First-principles data

At the r²SCAN level, PdAuO2 (space group P63/mmc) shows a shear modulus of 26.5 GPa, a Young's modulus of 75.3 GPa and a universal anisotropy index of 1.6.
According to r2SCAN+rVV10, Sr5C4S (space group Cm, No. 8) has a field gradient Vzz (S) of 1.44 ×10²¹ V/m², a field gradient's asymmetry (S) of 0.87, a quadrupole coupling size (S) of 2.41 MHz and a highest NQR line (S) of 1.35 MHz.
According to r²SCAN, B2 CoGa has a colour CIELAB (a*) of -1, a colour CIELAB (b*) of 4 and a colour CIELAB (C*) of 5.
According to r²SCAN, Sr2AuGa3 (space group P-6m2, No. 187) has a field gradient Vzz (Au) of 28.8 ×10²¹ V/m² and a field gradient's asymmetry (Au) of 0.00.
At the HSE06 + spin-orbit coupling level, hole-type charge carriers in C6H8O4Zn (space group P-1, No. 2) (remark: The holes are so heavy that they may hop rather than move in bands, which the calculation assumes) shows a Seebeck coefficient at 300 K (doping 1e+18 per cm³) of 662 μV/K, a Seebeck coefficient at 300 K (doping 1e+19 per cm³) of 464 μV/K, a Seebeck coefficient at 300 K (doping 1e+20 per cm³) of 268 μV/K and a Seebeck coefficient at 300 K (doping 1e+21 per cm³) of 91 μV/K.
According to r2SCAN + spin-orbit coupling, VB2O4 (space group C2/c, No. 15) has an orbital moments (spins along [0.14 0 1], V) of -0.026 μB and an orbital moments (spins along [1 0 0.07], V) of -0.021 μB.
According to r²SCAN, the 193Ir Mössbauer spectrum of MgIr4Ge6 (space group I-42m) has a quadrupole splitting (Ir) of 0.90 mm/s, a field gradient Vzz (Ir) of 5.77 ×10²¹ V/m² and a field gradient's asymmetry (Ir) of 0.27.
According to r2SCAN+rVV10, PdAu2Sb6 (space group P-31m, No. 162) has a quadrupole coupling size (Au) of 33.9 MHz and a highest NQR line (Au) of 17.0 MHz.
According to r²SCAN, LaPt3Al2 (space group P6/mmm, No. 191) has a field gradient Vzz (Pt) of 5.91 ×10²¹ V/m² and a field gradient's asymmetry (Pt) of 0.69.
At the r2SCAN with HSE06 band edges level, a substitutional Ni impurity at the Te site (Ni_Te) in BaGeTeO6 (space group P-6c2, No. 188) (optimal growth conditions for forming the defect) (remark: further charges may be stable) shows a formation energy with Fermi level in mid gap of 3.68 eV.
According to r²SCAN, ThAu2 (space group P6/mmm) has a quadrupole coupling size (Au) of 570 MHz and a highest NQR line (Au) of 285 MHz.
According to r2SCAN + spin-orbit coupling, V4NiAuC2 (space group P-6m2) has a magnetic anisotropy constant of -0.11 MJ/m³ and a magnetic anisotropy energy of -0.062 meV per magnetic atom.
At the r²SCAN level, recoil-free γ-ray resonance absorption by gold-197 in Ba2Pt2Au (space group Immm, No. 71) shows a quadrupole splitting (Au) of -4.39 mm/s, a field gradient Vzz (Au) of -37.6 ×10²¹ V/m² and a field gradient's asymmetry (Au) of 0.80.
According to r²SCAN, Ag2AuV3S6 (space group P-62m) has a field gradient Vzz (Au) of -40.7 ×10²¹ V/m², a field gradient's asymmetry (Au) of 0.02, a quadrupole coupling size (Au) of 538 MHz and a highest NQR line (Au) of 269 MHz.
At the r²SCAN level, Mg3Ir2Ga (space group Fd-3m) shows a quadrupole coupling size (Ir) of 329 MHz and a highest NQR line (Ir) of 164 MHz.
At the r2SCAN with HSE06 band edges level, a Ta antisite on the Ge site (Ta_Ge) in GeTa2O6 (space group Cc, No. 9) (optimal growth conditions for forming the defect) shows a formation energy with Fermi level at valence band top (charge +2) of -0.23 eV.
According to r2SCAN with HSE06 band edges, an O antisite on the F site (O_F) in Mg2(BO3)F (space group Pnma, No. 62) (optimal growth conditions for forming the defect) has a formation energy with Fermi level in mid gap of -0.29 eV.
According to r2SCAN with HSE06 band edges, a substitutional Al impurity at the Sn site (Al_Sn) in Ba2TiSnO6 (space group Fm-3m, No. 225) (optimal growth conditions for forming the defect) (remark: further charges may be stable) has a formation energy with Fermi level in mid gap of 0.45 eV.
According to r2SCAN + spin-orbit coupling, ScFe4Zn8 (space group I4/mmm, No. 139) has a magnetic anisotropy constant of -0.55 MJ/m³ and a magnetic anisotropy energy of -0.16 meV per magnetic atom.
At the r2SCAN + spin-orbit coupling level, FeNi2Pd8 (space group C2/m) shows an orbital moments (spins along b, Fe) of 0.061 μB, an orbital moments (spins along b, Ni) of 0.078 μB, an orbital moments (spins along [−0.05 0 1], Fe) of 0.063 μB and an orbital moments (spins along [−0.05 0 1], Ni) of 0.081 μB.
At the r²SCAN level, BaAuZn2 (space group R3m, No. 160) shows a field gradient Vzz (Au) of 32.6 ×10²¹ V/m² and a field gradient's asymmetry (Au) of 0.00.
According to r2SCAN+rVV10, Y3InSe (space group Pnma, No. 62) has a net magnetic moment of 0.00 μB/atom.
At the r²SCAN level, recoil-free γ-ray resonance absorption by iridium-193 in Ti2Ir2In (space group P4/mbm, No. 127) shows a quadrupole splitting (Ir) of 1.67 mm/s, a field gradient Vzz (Ir) of 10.6 ×10²¹ V/m² and a field gradient's asymmetry (Ir) of 0.35.
At the r2SCAN with HSE06 band edges level, a substitutional Mg impurity at the Cu site (Mg_Cu) in sulvanite-type Cu3NbS4 shows a unpaired electrons (charge -1) of 2.
At the r²SCAN level, a neutral Hf vacancy in Hf6Rh7Al16 (space group Fm-3m) (Hf-rich) (remark: ends as another defect, in which one Rh atom has left its own site and ends 1.0 Å from the empty one) shows a formation energy of 2.97 eV.
According to r²SCAN, CaPtAl4 (space group Pmma) has a field gradient Vzz (Pt) of -11.2 ×10²¹ V/m² and a field gradient's asymmetry (Pt) of 0.25.
According to r2SCAN with HSE06 band edges, Al on Ti's site in LiTiF5 (space group C2/c) (in the growth that favours it most) (remark: further charges may be stable) has a formation energy with Fermi level at valence band top (charge 0) of 0.78 eV and a formation energy with Fermi level at valence band top (charge -1) of 4.20 eV.
At the r²SCAN level, K3NaOsO6 (space group R-3c, No. 167) shows a field gradient Vzz (Os) of -2.56 ×10²¹ V/m², a field gradient's asymmetry (Os) of 0.00, a quadrupole coupling size (Os) of 53.2 MHz and a highest NQR line (Os) of 26.6 MHz.
At the r²SCAN level, recoil-free γ-ray resonance absorption by iridium-193 in KFeIrO6 (space group C2, No. 5) shows a quadrupole splitting (Ir) of -3.65 mm/s, a field gradient Vzz (Ir) of -20.8 ×10²¹ V/m² and a field gradient's asymmetry (Ir) of 0.93.
According to r2SCAN + spin-orbit coupling, holes in Sr8Cu3In4N5 (space group Immm) (remark: The undoped crystal's own electrons and holes change the coefficient by 10 μV/K or more up to 10²⁰ per cm³ at 300 K, up to 10²¹ at 600 K and up to 10²¹ at 900 K, and the second set's often at heavier doping and lower temperature too. Those values, of which some even have their sign reversed, hang on the overlap, and on giving electrons and holes the same relaxation time. r2SCAN can close a real gap) has a Seebeck coefficient at 300 K (doping 1e+18 per cm³) of -10 μV/K, a Seebeck coefficient at 300 K (doping 1e+19 per cm³) of -10 μV/K and a Seebeck coefficient at 300 K (doping 1e+20 per cm³) of -7 μV/K.
At the r²SCAN level, the Ti0.7Ta0.3O2.15/GaN interface (remark: a learned potential made the glass) shows an insulator density of 4.499 g/cm³ and an insulator's optical permittivity of 4.361.
At the r2SCAN with HSE06 band edges level, a film of Nb3Ir on InGaP2 (110) (remark: this method failed its lab check) shows an electron barrier of 0.42 eV.